First-principles data

Formula & Case & Theory & Remark & Result \\
\hline
substitutional tantalum on an ruthenium site in a-Ru₈₀P₂₀ & mean of the per-site values & RPBE on r2SCAN geometries & not checked against measurements; a learned potential made the glass & substitutional formation energy referenced to bulk Ta and bulk Ru -1.24 eV \\
Hf incorporated at one Ru lattice site in the surface plane of RuAl(110) with mixed Al–Ru termination & - & BEEF-vdW on rescaled rev-vdW-DF2 geometries & the same calculation in rev-vdW-DF2 missed its lab check on pure metals & E_f(Hf_Ru) with respect to solid Hf and Ru -0.46 eV; segregation energy ΔE_seg referenced to a like site 4.2 Å beneath the surface (negative values favour this site) -0.70 eV \\
single S_Si substitution 0.3 Å below the Si-terminated (021) surface of C49-TiSi₂ & lattice parameters a < c < b, relaxed S sits off-site & BEEF-vdW on rescaled rev-vdW-DF2 geometries & the same calculation in rev-vdW-DF2 missed its lab check on pure metals; the real surface would probably be partly covered by its own adatoms & E_sub (S from H₂S(g) − H₂(g), Si to Si(s)) -1.51 eV; segregation energy ΔE_seg referenced to a like site 5.1 Å beneath the surface (negative values favour this site) -2.20 eV \\
Pd in place of one Si atom 5.4 Å below the Sc-terminated ScSi(010) surface & axes c < a < b & BEEF-vdW on rescaled rev-vdW-DF2 geometries & the same calculation in rev-vdW-DF2 missed its lab check on pure metals; run without spin, though it may be magnetic & E_f(Pd_Si) with respect to solid Pd and Si 0.60 eV \\
substitutional gallium on an palladium site in a-Pd₈₀Si₂₀ & mean of the per-site values & RPBE on r2SCAN geometries & not checked against measurements; a learned potential made the glass & substitutional formation energy referenced to bulk Ga and bulk Pd -0.29 eV \\
substitutional Nb at a top-layer Si site of the Si-terminated Mo₃Si(110) surface & - & BEEF-vdW on rescaled rev-vdW-DF2 geometries & the same calculation in rev-vdW-DF2 missed its lab check on pure metals & E_f(Nb_Si) with respect to solid Nb and Si 2.14 eV; segregation energy ΔE_seg referenced to a like site 3.2 Å beneath the surface (negative values favour this site) 0.19 eV \\
I_Si defect 2.6 Å beneath the Si/Ti-terminated (0001) surface of Ti₅Si₃ & - & RPBE on rescaled rev-vdW-DF2 geometries & the same calculation in rev-vdW-DF2 missed its lab check on pure metals & I-for-Si substitutional energy with μ(I) = E(HI, gas) − ½E(H₂, gas) and μ(Si) = E(solid Si) per atom 3.01 eV \\
substitutional germanium on an zirconium site in a-Ru₅₀Zr₅₀ & mean of the per-site values & r2SCAN & not checked against measurements; a learned potential made the glass; only 1 site gave a value & substitutional formation energy referenced to bulk Ge and bulk Zr 0.78 eV \\